Simulation summary

Calculations on a Zn atom (bonded to 4 O; to 5 O without the defect; 2.70 Å from the defect) at an O vacancy holding one H (charge +1; as H on metal; the missing O was bonded to 2 In and 2 Zn; nearest metals Zn at 1.7 Å, In at 2.2 Å, In at 2.5 Å, Zn at 2.7 Å and Ga at 3.2 Å) in amorphous oxide with a metal composition of In:Ga:Zn = 1:1:2 with r2SCAN (remark: such values missed their lab check; a learned potential made the glass) yield a quadrupole coupling C_Q of ⁶⁷Zn of 19.5 MHz and a field-gradient asymmetry η of 0.61.
Calculations on a Zn atom (bonded to 3 O; to 4 O without the defect; 1.52 Å from the defect) at an O vacancy (charge 0; the missing O was bonded to 1 In, 1 Ga and 1 Zn; nearest metals Zn at 1.5 Å, In at 1.6 Å, Ga at 2.6 Å, Ga at 3.3 Å and In at 3.7 Å) in amorphous InGaZnO4 (cooled at 3 K/ps) with LAK on r2SCAN geometries (remark: such values missed their lab check; a learned potential made the glass) yield a quadrupole coupling C_Q of ⁶⁷Zn of 26.8 MHz.
With LAK on r2SCAN geometries, we obtain for a Zn atom (bonded to 4 O; 3.95 Å from the defect) at an O vacancy with one H 2.9 Å away (charge -1; as H on metal; the missing O was bonded to 4 Zn; the metals nearest to the vacant site are Zn at 1.5 Å, Zn at 1.6 Å, Zn at 1.8 Å, Zn at 2.3 Å and Zn at 3.2 Å) in amorphous In-Zn oxide (In:Zn = 1:2) (remark: such values missed their lab check; a learned potential made the glass; it may ionize in a larger cell; metals trap two of the electrons, and in HSE06 such forms are almost never as stable as charge +1) a quadrupole coupling C_Q of ⁶⁷Zn of -30.0 MHz.
With HSE06 on r2SCAN geometries, we obtain for a Zn atom (bonded to 4 O at 1.87 to 2.25 Å) in amorphous Ga-Zn oxide (Ga:Zn = 1:2) (defect-free, quenched sample 7) (remark: such values missed their lab check; a learned potential made the glass) a quadrupole coupling C_Q of ⁶⁷Zn of 41.5 MHz.
With LAK on r2SCAN geometries, we obtain for a Zn atom (bonded to 4 O; 2.40 Å from the defect) at interstitial H (charge -1; as a hydroxyl; nearest metals Zn at 2.4 Å, Ga at 2.5 Å, Ga at 2.5 Å, Ga at 2.6 Å and Zn at 3.3 Å) in amorphous In-Ga-Zn oxide (In:Ga:Zn = 2:1:3) (remark: such values missed their lab check; a learned potential made the glass; metals trap two of the electrons, and in HSE06 such forms are almost never as stable as charge +1; includes a lasting rearrangement of the glass) a quadrupole coupling C_Q of ⁶⁷Zn of 39.7 MHz.
Calculations on a Zn atom (bonded to 4 O; 2.77 Å from the defect) at an O vacancy with one H 4.0 Å away (charge -1; as H on metal; the missing O was bonded to 2 In and 2 Zn; the metals nearest to the vacant site are Ga at 1.6 Å, In at 1.6 Å, Zn at 2.1 Å, Ga at 3.2 Å and Zn at 3.4 Å) in amorphous In-Ga-Zn oxide (In:Ga:Zn = 3:1:1) with HSE06 on r2SCAN geometries (remark: such values missed their lab check; a learned potential made the glass; it may ionize in a larger cell; metals trap two of the electrons, and in HSE06 such forms are almost never as stable as charge +1) yield a quadrupole coupling C_Q of ⁶⁷Zn of 31.6 MHz.
Calculations on a Zn atom (bonded to 4 O; 3.49 Å from the defect) at interstitial H (charge -1; as a hydroxyl; nearest metals Zn at 2.4 Å, Zn at 2.6 Å, Zn at 2.7 Å, Zn at 2.7 Å and Zn at 2.7 Å) in a-Ga-Zn-O (cation ratio Ga:Zn = 1:5) with HSE06 on r2SCAN geometries (remark: such values missed their lab check; a learned potential made the glass; metals trap two of the electrons, and in HSE06 such forms are almost never as stable as charge +1; includes a lasting rearrangement of the glass) yield a quadrupole coupling C_Q of ⁶⁷Zn of 38.0 MHz.
Calculations on a Zn atom (bonded to 5 O at 2.02 to 2.27 Å) in a-In-Zn-O (cation ratio In:Zn = 1:5) (quenched sample no. 5, free of defects) with r2SCAN (remark: such values missed their lab check; a learned potential made the glass) yield a quadrupole coupling C_Q of ⁶⁷Zn of -14.6 MHz and a field-gradient asymmetry η of 0.66.
Calculations on a Zn atom (bonded to 4 O; 3.10 Å from the defect) at interstitial H (charge +1; as a hydroxyl; nearest metals Ga at 2.4 Å, Zn at 2.5 Å, Ga at 2.6 Å, Zn at 3.1 Å and Zn at 3.1 Å) in a-Ga-Zn-O (cation ratio Ga:Zn = 1:1) with LAK on r2SCAN geometries (remark: such values missed their lab check; a learned potential made the glass; includes a lasting rearrangement of the glass) yield a quadrupole coupling C_Q of ⁶⁷Zn of 31.0 MHz.
With r2SCAN, we obtain for a Zn atom (bonded to 4 O; 3.70 Å from the defect) at an O vacancy holding one H (charge +1; as H on metal; the missing O was bonded to 1 In and 3 Zn; nearest metals Zn at 2.0 Å, Zn at 2.1 Å, In at 2.4 Å, Zn at 2.8 Å and Zn at 3.4 Å) in a-In-Zn-O (cation ratio In:Zn = 1:3) (remark: such values missed their lab check; a learned potential made the glass) a quadrupole coupling C_Q of ⁶⁷Zn of 12.7 MHz and a field-gradient asymmetry η of 0.51.
With HSE06 on r2SCAN geometries, we obtain for a Zn atom (bonded to 4 O at 1.96 to 2.00 Å) in amorphous oxide with a metal composition of In:Ga:Zn = 5:1:6 (quenched sample no. 6, free of defects) (remark: such values missed their lab check; a learned potential made the glass) a quadrupole coupling C_Q of ⁶⁷Zn of 16.0 MHz.
With HSE06 on r2SCAN geometries, we obtain for a Zn atom (bonded to 4 O; 3.98 Å from the defect) at an O vacancy holding one H (charge +1; as H on metal; the missing O was bonded to 2 Ga and 1 Zn; nearest metals Ga at 1.7 Å, Zn at 1.8 Å, Ga at 3.0 Å, Zn at 3.3 Å and Ga at 3.5 Å) in amorphous Ga-Zn oxide (Ga:Zn = 2:1) (remark: such values missed their lab check; a learned potential made the glass) a quadrupole coupling C_Q of ⁶⁷Zn of 15.8 MHz.